Cd2Cl3I3 in C2, #5, +1% biaxial strain in the (001) plane
functional: DFT (PBEsol)
longest distance from Cl to its first shell of neighbours: 2.559 Å
strain normal to the (001) plane: -0.652 %

Ba3Sr3P3ICl2 in Cm, -2.4% biaxial strain in the (001) plane
functional: HSE06 hybrid DFT
longest distance from Cl to its first shell of neighbours: 3.521 Å
strain normal to the (001) plane: 1.973 %

Cl2HfI4Rb2 in C2/m, #12, -1% uniaxial strain along [100]
functional: HSE06 hybrid DFT
longest distance from Cl to its first shell of neighbours: 2.426 Å

Br2ClHRb4 in P2/m, #10, -2% uniaxial strain along [001]
functional: HSE06 hybrid DFT
longest distance from Cl to its first shell of neighbours: 3.306 Å
mean transverse strain: 0.612 %

Cl3IPt in C2/m, #12, -1.2% biaxial strain in the (001) plane
functional: rVV10
longest distance from Cl to its first shell of neighbours: 2.465 Å
strain normal to the (001) plane: 1.421 %

BrCl3Fr6H2 in Cm, #8, -3% biaxial strain in the (100) plane
functional: r2SCAN meta-GGA
longest distance from Cl to its first shell of neighbours: 3.576 Å
strain normal to the (100) plane: 3.203 %

thionyl chloride in P21/m, #11, at 1 GPa
functional: r²SCAN+D3(BJ)
longest distance from Cl to its first shell of neighbours: 2.107 Å
change in volume: -8.855 %